First-principles data

Crystal	Space group	System	Method	Remark	Result
o-hafnia	Pca2₁, orthorhombic	tantalum at the hafnium position (TaHf), charge -1, spin 1, about C1 symmetry, nucleus: O with 2 Hf at 2.08 Å and 1 Ta at 2.12 Å, 2.12 Å from the atom with the most spin	PBEsol on HSE06 geometries	the electron may be partly the host's own	Fermi contact hyperfine coupling a_iso of ¹⁷O 3.76 MHz; anisotropic part b of the ¹⁷O hyperfine interaction (A∥ = a_iso + 2b) 0.97 MHz; electric quadrupole interaction constant eQV_zz/h of O-17 1.88 MHz; integrated spin magnetization in the atom's Voronoi volume 0.065 electrons
hafnon (hafnium orthosilicate)	-	lanthanum-lanthanum pair (LaHf–LaHf), charge -1, spin 1/2, about C2h symmetry, nucleus: O with 1 Si at 1.60 Å, 1 Hf at 2.09 Å and 1 La at 2.50 Å, 2.47 Å from the atom with the most spin, mean of 2 alike	HSE06 hybrid DFT	-	Fermi contact hyperfine coupling a_iso of ¹⁷O -8.83 MHz; anisotropic part b of the ¹⁷O hyperfine interaction (A∥ = a_iso + 2b) -19.2 MHz; integrated spin magnetization in the atom's Voronoi volume 0.111 electrons; s-orbital spin population in the atom's PAW sphere 0.002 electrons; PAW-sphere p spin population of the atom 0.100 electrons
zinc(II) oxide	-	lithium-sulfur pair (LiZn–SO), charge 0, spin 1/2, about Cs symmetry, nucleus: O with 4 Zn at 1.95 to 1.99 Å, 3.29 Å from the atom with the most spin, mean of 2 alike	r²SCAN on HSE06 geometries	this charge is never the stable one; in a test radical the isotropic part was over 25% off the all-electron value	Fermi contact hyperfine coupling a_iso of ¹⁷O -2.62 MHz; anisotropic part b of the ¹⁷O hyperfine interaction (A∥ = a_iso + 2b) -3.93 MHz
α-quartz silicon dioxide	P3₂21, trigonal	tin-tin pair (SnSi–SnSi), charge -1, spin 1/2, about C1 symmetry, nucleus: O with 1 Si at 1.59 Å and 1 Sn at 1.95 Å, 3.04 Å from the atom with the most spin	DD-PBE0 on HSE06 geometries	a lower, rearranged state exists	Fermi contact hyperfine coupling a_iso of ¹⁷O -17.9 MHz; anisotropic part b of the ¹⁷O hyperfine interaction (A∥ = a_iso + 2b) -1.78 MHz; electric quadrupole interaction constant eQV_zz/h of O-17 -5.01 MHz; integrated spin magnetization in the atom's Voronoi volume 0.011 electrons
sapphire (aluminum oxide)	-	gallium-oxygen pair (Ga_Al–Oᵢ), charge +1, spin 1/2, about C1 symmetry, nucleus: O with 1 O at 1.32 Å and 1 Al at 1.77 Å, part of the defect and with the most spin	DD-PBE0 on HSE06 geometries	-	Fermi contact hyperfine coupling a_iso of ¹⁷O -47.8 MHz; anisotropic part b of the ¹⁷O hyperfine interaction (A∥ = a_iso + 2b) -103 MHz; electric quadrupole interaction constant eQV_zz/h of O-17 16.2 MHz; integrated spin magnetization in the atom's Voronoi volume 0.557 electrons
monoclinic zirconium dioxide	-	carbon-silicon pair (CO–SiZr), charge -1, spin 1/2, on the O site with 4 Zr at a mean 2.21 Å, about C1 symmetry, nucleus: O with 3 Zr at 2.07 to 2.13 Å, 2.58 Å from the atom with the most spin	DD-PBE0 on HSE06 geometries	this charge is never the stable one	Fermi contact hyperfine coupling a_iso of ¹⁷O -26.3 MHz; anisotropic part b of the ¹⁷O hyperfine interaction (A∥ = a_iso + 2b) -11.7 MHz; electric quadrupole interaction constant eQV_zz/h of O-17 1.45 MHz; integrated spin magnetization in the atom's Voronoi volume 0.074 electrons
HfZrO4	Pc	F on O's site next to Ga on Hf's site, polar orthorhombic phase, Hf and Zr in alternate (001) planes, charge -1, spin 1/2, on the O site with 2 Hf and 1 Zr at a mean 2.11 Å, about C1 symmetry, nucleus: O with 1 Ga at 2.00 Å and 2 Zr at 2.01 to 2.12 Å, 2.0 Å from the atom with the most spin	PBEsol on HSE06 geometries	this charge is never the stable one	Fermi contact hyperfine coupling a_iso of ¹⁷O -47.6 MHz; anisotropic part b of the ¹⁷O hyperfine interaction (A∥ = a_iso + 2b) -5.75 MHz; electric quadrupole interaction constant eQV_zz/h of O-17 -2.48 MHz; integrated spin magnetization in the atom's Voronoi volume 0.046 electrons
magnesia	-	nitrogen-sodium pair (NO–NaMg), charge +3, spin 1/2, about C1 symmetry, nucleus: O with 6 Mg at 1.88 to 2.21 Å, 3.13 Å from the atom with the most spin	PBEsol on HSE06 geometries	-	Fermi contact hyperfine coupling a_iso of ¹⁷O -1.37 MHz; anisotropic part b of the ¹⁷O hyperfine interaction (A∥ = a_iso + 2b) -1.55 MHz; electric quadrupole interaction constant eQV_zz/h of O-17 0.70 MHz; integrated spin magnetization in the atom's Voronoi volume 0.008 electrons
bixbyite indium(III) oxide	Ia3̄, cubic	aluminum-molybdenum pair (AlIn–MoIn), charge +2, spin 1/2, on the In site with 6 O at a mean 2.18 Å and the In site with 6 O at a mean 2.19 Å, about C1 symmetry, nucleus: O with 1 Mo at 1.94 Å and 3 In at 2.28 to 2.38 Å, 1.94 Å from the atom with the most spin	r²SCAN on HSE06 geometries	in a test radical the isotropic part was over 25% off the all-electron value	Fermi contact hyperfine coupling a_iso of ¹⁷O -6.58 MHz; anisotropic part b of the ¹⁷O hyperfine interaction (A∥ = a_iso + 2b) -7.15 MHz
rutile germania	-	antimony-vacancy pair (SbGe–VGe), charge -2, spin 1/2, about C1 symmetry, nucleus: O with 2 Ge at 1.91 Å, with the most spin	HSE06 hybrid DFT	-	Fermi contact hyperfine coupling a_iso of ¹⁷O -56.6 MHz; anisotropic part b of the ¹⁷O hyperfine interaction (A∥ = a_iso + 2b) -133 MHz; integrated spin magnetization in the atom's Voronoi volume 0.880 electrons; s-orbital spin population in the atom's PAW sphere 0.014 electrons; PAW-sphere p spin population of the atom 0.710 electrons
cubic Y2O3	Ia-3	Al on Y's site next to Ca on Y's site, charge 0, spin 1/2, on the Y site with 6 O at a mean 2.28 Å and the Y site with 6 O at a mean 2.28 Å, about C1 symmetry, nucleus: O with 4 Y at 2.23 to 2.35 Å, 2.81 Å from the atom with the most spin	HSE06 hybrid DFT	a lower, rearranged state exists	Fermi contact hyperfine coupling a_iso of ¹⁷O -10.3 MHz; anisotropic part b of the ¹⁷O hyperfine interaction (A∥ = a_iso + 2b) -7.90 MHz; electric quadrupole interaction constant eQV_zz/h of O-17 0.87 MHz; quadrupolar asymmetry parameter η_Q 0.25; integrated spin magnetization in the atom's Voronoi volume 0.043 electrons; s-orbital spin population in the atom's PAW sphere 0.002 electrons